Calculated properties

hexagonal Sn2Al3NiCa3 (space group P-62m) was studied in DFT-r2SCAN, where its abs. cross section per particle volume (small sphere in water, 400–700 nm) equals 17 μm²/μm³ and its abs. cross section per particle volume (small sphere in water, 700–1350 nm) equals 4.8 μm²/μm³.
Within DFT-r2SCAN, monoclinic NaK5O3 (space group C2/m) is found to have an average partial charge on potassium by Bader partitioning of 0.76 e, an average partial charge on sodium by Bader partitioning of 0.82 e and an average partial charge on oxygen by Bader partitioning of -1.53 e.
trigonal BiCs3Sb2O6 (space group P-3m1) was studied in DFT-r2SCAN, where its electron mass m* in the basal (ab) plane equals 0.37 m_0 and its me* along c equals 0.58 m_0.
ZnH2Se2O8 (space group P21/c) was studied in DFT-HSE06, where its computed bandgap energy equals 5.17 eV.
trigonal PdNi2Sb6 (space group P-31m) was studied in DFT-r2SCAN, where its average partial charge on nickel by Bader partitioning equals -0.36 e, its average partial charge on palladium by Bader partitioning equals -0.48 e and its average partial charge on antimony by Bader partitioning equals 0.20 e.
LaPd2GeSi (space group I4mm) was studied in DFT-r2SCAN, where its abs. cross section per particle volume (small sphere in water, 400–700 nm) equals 25 μm²/μm³ and its abs. cross section per particle volume (small sphere in water, 700–1350 nm) equals 7.2 μm²/μm³.
LaY4Al5 (space group P4/mmm) was studied in DFT-r2SCAN, where its ρλ figure of merit along the worst transport axis equals 47.1 ×10⁻¹⁶ Ω m².
Within DFT-r2SCAN, monoclinic InMg5Sc4 (space group C2/m) is found to have a number of electrons in occupied 3d states per Sc atom of 2.1, a Sc 3d-band center vs. EF (occupied states) of -1.09 eV, a number of electrons in occupied 5s states per In atom of 1.4, an In 5s-band center vs. EF (occupied states) of -5.84 eV, a number of electrons in occupied 5p states per In atom of 3.3 and an In 5p-band center vs. EF (occupied states) of -2.20 eV.
MnRh2Pt (space group I-4m2) was studied in DFT-r2SCAN, where its manganese 3d density of states at the Fermi energy per eV per manganese atom equals 0.29, its rhodium 4d density of states at the Fermi energy per eV per rhodium atom equals 0.99 and its platinum 5d density of states at the Fermi energy per eV per platinum atom equals 0.55.
monoclinic Fe2MnLi6O6 (space group C2/m) was studied in r²SCAN+U, where its volume per atom equals 9.0 Å3/atom.
Within r²SCAN+U, tetragonal MnCdLiCl6 (space group P42nm) is found to have a computed bandgap energy of 0.91 eV.
V4Ru5Ge (space group P4/mmm) was studied in DFT-r2SCAN, where its distance between the nearest ruthenium and germanium atoms equals 2.58 Å and its distance between the nearest vanadium and ruthenium atoms equals 2.58 Å.